First-principles data

N12 gives the (010) surface of Ti2W (P21/m) (11.2 Å film) a density of states N(E) averaged over approximately EF ± 0.2 eV of 1.414 states/eV per atom.
r2SCAN+D3(BJ)+SOC gives Rh2ZrHf3 (#123) a density of states N(E) averaged over approximately EF ± 0.2 eV of 0.740 states/eV per atom.
TASK predicts that the (110) Ru2NbZr surface (#225) (4.5 Å thick layer) has a density of states N(E) averaged over approximately EF ± 0.2 eV of 0.731 states/eV per atom.
r2SCAN meta-GGA gives the (001) surface of CaPd4Ge2 (P42/mnm) (3.9 Å film) a density of states N(E) averaged over approximately EF ± 0.2 eV of 0.597 states/eV per atom.
r2SCAN meta-GGA predicts that the (10-10) Sn3PdLa3Ge2 surface (#189) (6.6 Å thick layer) has a density of states N(E) averaged over approximately EF ± 0.2 eV of 0.554 states/eV per atom.
DFT-LDA predicts that VCo2NiSi5 (Imm2) has a density of states N(E) averaged over approximately EF ± 0.2 eV of 0.281 states/eV per atom.
HISS gives a (010) surface slab of AlCa2Si (roughly 11 angstroms thick, using the ordered phase's crystallographic axes, outermost calcium atoms replaced by zirconium) a density of states N(E) averaged over approximately EF ± 0.2 eV of 0.607 states/eV per atom.
WC gives the (100) surface of CoSi (P21/c) (7.6 Å film) a density of states N(E) averaged over approximately EF ± 0.2 eV of 0.468 states/eV per atom.
BEEF-vdW predicts that the (0001) Nb2Ta2Hf surface (#166) (9.5 Å thick layer) has a density of states N(E) averaged over approximately EF ± 0.2 eV of 1.448 states/eV per atom.
MVS gives Cu2ZrSi2 (#139) a density of states N(E) averaged over approximately EF ± 0.2 eV of 0.211 states/eV per atom.
optB86b-vdW predicts that a (101) surface slab of PtSi (about 8 Å thick, with cobalt in place of the outermost platinum) has a density of states N(E) averaged over approximately EF ± 0.2 eV of 0.576 states/eV per atom.
r2SCAN meta-GGA gives the (100) Cr2MnTeO8 surface (#65) (9.5 Å thick layer) (remark: not the ground state) a density of states N(E) averaged over approximately EF ± 0.2 eV of 0.220 states/eV per atom, a spin polarization around the Fermi energy of 100 % and a max. atomic spin moment ms of 2.811 Bohr magnetons.
r2SCAN+D3(BJ)-ATM gives the (11-20) VMgN2 surface (#166) (7.2 Å thick layer) a density of states N(E) averaged over approximately EF ± 0.2 eV of 0.212 states/eV per atom, a spin polarization around the Fermi energy of 65.45 % and a max. atomic spin moment ms of 0.898 Bohr magnetons.
HSE06 hybrid DFT predicts that the (100) surface of Ti2NbCN2 (I4mm) (4.6 Å film) (remark: doubtful) has a density of states N(E) averaged over approximately EF ± 0.2 eV of 0.336 states/eV per atom.
r2SCAN meta-GGA gives the (10-10) surface of YNi4GaAl2 (R-3m) (3.5 Å film) a density of states N(E) averaged over approximately EF ± 0.2 eV of 0.668 states/eV per atom.
r2SCAN+rVV10 predicts that the (11-20) SnNi2Sb surface (#187) (9.8 Å thick layer) has a density of states N(E) averaged over approximately EF ± 0.2 eV of 0.585 states/eV per atom.